Simulation summary

## P42/nmc tetragonal Hf0.25Zr0.75O2 containing 6.25% germanium on the metal sites, fully relaxed Zr23Hf7Ge2O64 supercell, one special quasi-random structure
r2SCAN+rVV10 results
remark: this method missed its lab check
total energy difference with respect to the polar Pca2_1 polymorph: -8.6 meV per formula unit

## antipolar orthorhombic (Pbca) HfO2 doped with 6.25 cat.% Cd, charge-compensated by oxygen vacancies on 3.12% of the O sites, fully relaxed Hf30Cd2O62 supercell, one special quasi-random structure
HSE06 on r2SCAN+rVV10 geometries results
remark: not checked against measurements
total energy difference with respect to the polar Pca2_1 polymorph: -16.8 meV per formula unit

## monoclinic (P21/c) HfO2 with Y on 12.5% of the cation sites and Ta on 12.5% of the cation sites, stress-free, one quasi-random Hf24Y4Ta4O64 cell
r2SCAN+rVV10 results
remark: not checked against measurements
total energy difference with respect to the polar Pca2_1 polymorph: -24.8 meV per formula unit

## monoclinic (P21/c) HfO2 where Y and Gd occupy 3.12% and 3.12% of the cation sites and compensating vacancies occupy 1.56% of the O sites, fully relaxed Hf30YGdO63 supercell, one special quasi-random structure
GGA-PBEsol results
remark: not checked against measurements
total energy difference with respect to the polar Pca2_1 polymorph: -47.0 meV per formula unit

## charge-compensated Y-doped tetragonal HfO2 (P42/nmc) with Y on 12.5% of cation sites and vacancies on 3.12% of O sites, fully relaxed Hf28Y4O62 supercell, one special quasi-random structure
HSE06 on r2SCAN+rVV10 geometries results
remark: the same calculation in r2SCAN+rVV10 missed its lab check; the tetragonal cell is distorted, and is tetragonal only on average
total energy difference with respect to the polar Pca2_1 polymorph: -7.5 meV per formula unit

## tetragonal (P42/nmc) ZrO2 with Lu on 12.5% of the cation sites and Ta on 12.5% of the cation sites, stress-free, one quasi-random Zr24Lu4Ta4O64 cell
GGA-PBEsol results
remark: the same calculation in r2SCAN+rVV10 missed its lab check
total energy difference with respect to the polar Pca2_1 polymorph: 7.3 meV per formula unit

## Mg-doped m-HfO2 (P21/c), 9.38 cat% Mg, with 4.69% compensating O vacancies, fully relaxed Hf29Mg3O61 supercell, one special quasi-random structure
DFT-LDA results
remark: not checked against measurements
total energy difference with respect to the polar Pca2_1 polymorph: -39.8 meV per formula unit

## non-polar Pbcn phase of Hf0.5Zr0.5O2 with 3.12% of the cations replaced by Sc and 3.12% by Ta, fully relaxed Hf15Zr15ScTaO64 supercell, one special quasi-random structure
r²SCAN results
remark: not checked against measurements
total energy difference with respect to the polar Pca2_1 polymorph: 37.3 meV per formula unit

## antipolar Hf0.5Zr0.5O2, orthorhombic, SG 61 (Pbca), fully relaxed Hf16Zr16O64 supercell, one special quasi-random structure
r²SCAN results
remark: not checked against measurements
total energy difference with respect to the polar Pca2_1 polymorph: -13.0 meV per formula unit

## tetragonal P42/nmc phase of Hf0.5Zr0.5O2 with Y (6.25% of cation sites) and Gd (6.25% of cation sites), charge-balanced by vacancies on 3.12% of the O sublattice, fully relaxed Hf14Zr14Y2Gd2O62 supercell, one special quasi-random structure
r2SCAN+rVV10 results
remark: this method missed its lab check; the tetragonal cell is distorted, and is tetragonal only on average; nearer to cubic than to tetragonal
total energy difference with respect to the polar Pca2_1 polymorph: -27.2 meV per formula unit

## Lu-doped m-ZrO2 (P21/c), 12.5 cat% Lu, with 3.12% compensating O vacancies, fully relaxed Zr28Lu4O62 supercell, one special quasi-random structure
DFT-LDA results
remark: not checked against measurements
total energy difference with respect to the polar Pca2_1 polymorph: -24.0 meV per formula unit

## monoclinic (P21/c) ZrO2 where Al and Ti occupy 12.5% and 6.25% of the cation sites and compensating vacancies occupy 3.12% of the O sites, fully relaxed Zr26Al4Ti2O62 supercell, one special quasi-random structure
GGA-PBEsol results
remark: not checked against measurements
total energy difference with respect to the polar Pca2_1 polymorph: -58.6 meV per formula unit

## charge-compensated Sb-doped tetragonal HfO2 (P42/nmc) with Sb on 18.8% of cation sites and vacancies on 4.69% of O sites, fully relaxed Hf26Sb6O61 supercell, one special quasi-random structure
r²SCAN results
remark: the same calculation in r2SCAN+rVV10 missed its lab check; the tetragonal cell is distorted, and is tetragonal only on average
total energy difference with respect to the polar Pca2_1 polymorph: -11.4 meV per formula unit

## tetragonal P42/nmc phase of HfO2 with Al (3.12% of cation sites) and Sc (3.12% of cation sites), charge-balanced by vacancies on 1.56% of the O sublattice, fully relaxed Hf30AlScO63 supercell, one special quasi-random structure
DFT-LDA results
remark: the same calculation in r2SCAN+rVV10 missed its lab check; the tetragonal cell is distorted, and is tetragonal only on average
total energy difference with respect to the polar Pca2_1 polymorph: 22.6 meV per formula unit

## P42/nmc tetragonal HfO2 containing 3.12% cerium on the metal sites, fully relaxed Hf31CeO64 supercell, one special quasi-random structure
DFT-LDA results
remark: the same calculation in r2SCAN+rVV10 missed its lab check
total energy difference with respect to the polar Pca2_1 polymorph: 59.2 meV per formula unit

## non-polar Pbcn phase of ZrO2 with 12.5% of the cations replaced by Sc and 12.5% by Nb, fully relaxed Zr24Sc4Nb4O64 supercell, one special quasi-random structure
GGA-PBEsol results
remark: not checked against measurements
total energy difference with respect to the polar Pca2_1 polymorph: 71.5 meV per formula unit

## tetragonal (P42/nmc) ZrO2 with La on 6.25% of the cation sites and Nb on 6.25% of the cation sites, stress-free, one quasi-random Zr28La2Nb2O64 cell
DFT-LDA results
remark: the same calculation in r2SCAN+rVV10 missed its lab check
total energy difference with respect to the polar Pca2_1 polymorph: -11.2 meV per formula unit

## non-polar Pbcn phase of Hf0.5Zr0.5O2 with 12.5% of the cations replaced by Lu and 12.5% by Ta, fully relaxed Hf12Zr12Lu4Ta4O64 supercell, one special quasi-random structure
r2SCAN+rVV10 results
remark: not checked against measurements
total energy difference with respect to the polar Pca2_1 polymorph: 63.4 meV per formula unit

## Sb-doped m-ZrO2 (P21/c), 6.25 cat% Sb, with 1.56% compensating O vacancies, fully relaxed Zr30Sb2O63 supercell, one special quasi-random structure
r²SCAN results
remark: not checked against measurements
total energy difference with respect to the polar Pca2_1 polymorph: -34.6 meV per formula unit

## antipolar orthorhombic (Pbca) HfO2 doped with 9.38 cat.% Cd, charge-compensated by oxygen vacancies on 4.69% of the O sites, fully relaxed Hf29Cd3O61 supercell, one special quasi-random structure
GGA-PBEsol results
remark: not checked against measurements
total energy difference with respect to the polar Pca2_1 polymorph: -9.9 meV per formula unit

## P42/nmc tetragonal HfO2 containing 75% zirconium on the metal sites, fully relaxed Zr24Hf8O64 supercell, one special quasi-random structure
HSE06 on r2SCAN+rVV10 geometries results
remark: the same calculation in r2SCAN+rVV10 missed its lab check
total energy difference with respect to the polar Pca2_1 polymorph: 42.8 meV per formula unit

## non-polar orthorhombic (Pbcn) HfO2 with Lu on 3.12% of the cation sites and Nb on 3.12% of the cation sites, stress-free, one quasi-random Hf30LuNbO64 cell
GGA-PBEsol results
remark: not checked against measurements
total energy difference with respect to the polar Pca2_1 polymorph: 60.3 meV per formula unit

## tetragonal (P42/nmc) HfO2 with Te on 3.12% of the cation sites, stress-free, one quasi-random Hf31TeO64 cell
HSE06 on r2SCAN+rVV10 geometries results
remark: the same calculation in r2SCAN+rVV10 missed its lab check
total energy difference with respect to the polar Pca2_1 polymorph: 81.3 meV per formula unit

## non-polar orthorhombic (Pbcn) HfO2 with Gd on 3.12% of the cation sites, Sc on 3.12% of the cation sites and compensating vacancies on 1.56% of the O sites, stress-free, one quasi-random Hf30GdScO63 cell
HSE06 on r2SCAN+rVV10 geometries results
remark: not checked against measurements
total energy difference with respect to the polar Pca2_1 polymorph: 23.8 meV per formula unit

## Sc/Ta co-doped tetragonal ZrO2 (P42/nmc) with 12.5% Sc and 12.5% Ta on the cation sites, fully relaxed Zr24Sc4Ta4O64 supercell, one special quasi-random structure
HSE06 on r2SCAN+rVV10 geometries results
remark: the same calculation in r2SCAN+rVV10 missed its lab check
total energy difference with respect to the polar Pca2_1 polymorph: 35.4 meV per formula unit

## Y/Nb co-substituted ZrO2 (monoclinic, P21/c) with cation fractions of 6.25% and 6.25%, respectively, fully relaxed Zr28Y2Nb2O64 supercell, one special quasi-random structure
r²SCAN results
remark: not checked against measurements
total energy difference with respect to the polar Pca2_1 polymorph: -43.0 meV per formula unit

## Y/Nb co-doped tetragonal Hf0.5Zr0.5O2 (P42/nmc) with 12.5% Y and 12.5% Nb on the cation sites, fully relaxed Hf12Zr12Y4Nb4O64 supercell, one special quasi-random structure
DFT-LDA results
remark: the same calculation in r2SCAN+rVV10 missed its lab check
total energy difference with respect to the polar Pca2_1 polymorph: -10.7 meV per formula unit

## nonpolar orthorhombic Pbcn HfO2 co-doped with 12.5 cat.% Al and 6.25 cat.% Ti and charge-compensated by vacancies on 3.12% of the oxygen sites, fully relaxed Hf26Al4Ti2O62 supercell, one special quasi-random structure
HSE06 on r2SCAN+rVV10 geometries results
remark: not checked against measurements; the polar phase is strongly distorted
total energy difference with respect to the polar Pca2_1 polymorph: -34.1 meV per formula unit

## monoclinic P21/c ZrO2 with uncompensated V_O on 6.25% of the O sites, Zr32O60 supercell, cell shape and volume relaxed to zero stress
r²SCAN results
remark: not checked against measurements
total energy difference with respect to the polar Pca2_1 polymorph: -39.1 meV per formula unit

## antipolar orthorhombic (Pbca) HfO2 doped with 6.25 cat.% Pb, charge-compensated by oxygen vacancies on 3.12% of the O sites, fully relaxed Hf30Pb2O62 supercell, one special quasi-random structure
GGA-PBEsol results
remark: not checked against measurements
total energy difference with respect to the polar Pca2_1 polymorph: -16.9 meV per formula unit

## antipolar orthorhombic (Pbca) ZrO2 with Ca on 9.38% of the cation sites and compensating vacancies on 4.69% of the O sites, stress-free, one quasi-random Zr29Ca3O61 cell
HSE06 on r2SCAN+rVV10 geometries results
remark: not checked against measurements; the polar phase is strongly distorted
total energy difference with respect to the polar Pca2_1 polymorph: -21.8 meV per formula unit

## P21/c monoclinic phase of Hf0.5Zr0.5O2 with Ge dopants occupying 6.25% of cation sites, fully relaxed Hf15Zr15Ge2O64 supercell, one special quasi-random structure
r2SCAN+rVV10 results
remark: not checked against measurements
total energy difference with respect to the polar Pca2_1 polymorph: -33.6 meV per formula unit